Calculated properties

## Fe<sub>2</sub>NiW (P4/mmm)
DFT (r2SCAN) results
formation energy: 0.2 eV/atom